{"formula": "SrZrPd2", "sg": "P4/mmm", "xc": "MS0", "DOS near E_F (about ±0.2 eV) [states/eV per atom]": 0.613}
{"formula": "As2O2Se", "sg": "I4/mmm", "xc": "SCAN", "DOS near E_F (about ±0.2 eV) [states/eV per atom]": 0.043}
{"formula": "CoPd5", "sg": "P-62m", "xc": "SCAN+rVV10", "DOS near E_F (about ±0.2 eV) [states/eV per atom]": 1.026, "spin polarisation of the electronic states near the Fermi level [%]": -70.58, "largest local magnetic moment (spin contribution) [μB]": 2.383}
{"formula": "L12 Cu3Pd", "xc": "HSEsol", "DOS near E_F (about ±0.2 eV) [states/eV per atom]": 0.285, "⟨v_F⟩ [10⁵ m/s]": 9.030}
{"formula": "tetragonal Al2MgZn2", "sg": "#139", "xc": "DFT-HSE06", "DOS near E_F (about ±0.2 eV) [states/eV per atom]": 0.235}
{"formula": "tetragonal Ge2MgPtSr", "sg": "#119", "case": "(001) plane strained biaxially by +1.5%", "xc": "DFT-HSE06", "DOS near E_F (about ±0.2 eV) [states/eV per atom]": 0.283, "energy relative to the unstrained structure [meV atom⁻¹]": 3.900, "mean biaxial stress (tension positive) [GPa]": 1.954}
{"formula": "monoclinic PtS2SnTe2", "sg": "#10", "xc": "optB88-vdW", "DOS near E_F (about ±0.2 eV) [states/eV per atom]": 0.132, "Hill-averaged shear modulus G_H [GPa]": 19.57, "E_VRH [GPa]": 49.41, "ν (Hill average)": 0.262, "longitudinal acoustic velocity (polycrystalline average) [km/s]": 3.032, "polycrystalline transverse sound velocity [km/s]": 1.722}
{"formula": "rock salt NSc", "xc": "SOGGA", "DOS near E_F (about ±0.2 eV) [states/eV per atom]": 0.035}